optB88-vdW gives MoPbF$_{6}$ (space group R$\bar{3}$m) (with the lattice vectors of BaMoF$_{6}$) a computed band gap E$_{g}$ of 0.0 eV.

HSE06 predicts that K2RbSc3Se6 (space group Cm) has a computed band gap E$_{g}$ of 2.4 eV.